With r²SCAN+rVV10, we obtain for the reaction O-[C3H9Si]* + Co(iPr-amd)2 → O-Co(iPr-amd)* + [C3H9Si]iPr-amd (Co(iPr-amd)2 = bis(N,N'-diisopropylacetamidinato)cobalt) at a full inhibitor layer of (dimethylamino)trimethylsilane (bound by SiMe3(NMe2) + H* → SiC3H9* + C2H7N; 2.8 per nm²), less one molecule per cell, on a-SiO2 (4.1 OH/nm²) (supercell area of 1.45 nm²) (remark: an unconfirmed saddle; one patch of a glass that a learned potential made; the slab has a lower form) a reacting Si-N distance at the transition state of 2.07 Å, a reacting Co-O distance at the transition state of 2.19 Å, a reacting Si-O distance at the transition state of 1.95 Å, a reacting Co-N distance at the transition state (shorter of two) of 2.08 Å and a reacting Co-N distance at the transition state (longer of two) of 2.14 Å.